Calculated properties

We ran HSE06 on r²SCAN geometries on an O atom (bonded to 2 Ga and 1 Zn; 3.09 Å from the defect) at interstitial H (charge -1; as H on metal; nearest metals Ga at 1.5 Å, Zn at 2.5 Å, In at 2.6 Å, Zn at 2.9 Å and In at 3.3 Å) in a-InGaZnO4 (cooling rate 270 K/ps) (remark: such values missed their lab check; a learned potential made the glass; usually not the lowest form at this charge) and found that its ¹⁷O C_Q is 5.78 MHz.